Compound & Case & Theory & Remark & Forward activation energy [eV] & ETS − EFS [eV] & Reaction energy [eV] \\
\hline
a regular Si-O bond near the interface of SiO2 on Si0.75Ge0.25(001) strained to Si & 0.8 Å into the amorphous SiO2 from interface 1, total charge 0, reaction: Si-O + NH3 → Si-NH2 + H-O & HSE06 & one path at one site in one model; the bonds that change differ from those named; may include a change elsewhere in the stack; not checked against measurements & 2.47 & 0.41 & 2.06 \\
a regular Si-O bond near the interface of SiO2 on the polar faces of 4H-SiC (model 3) & 0.2 Å into the amorphous SiO2 from interface 1, the Si face, (0001), of 4H-SiC against SiO2, total charge 0, reaction: Si-O + HF → Si-F + H-O & r2SCAN & one path at one site in one model; not checked against measurements & 0.75 & 1.60 & -0.86 \\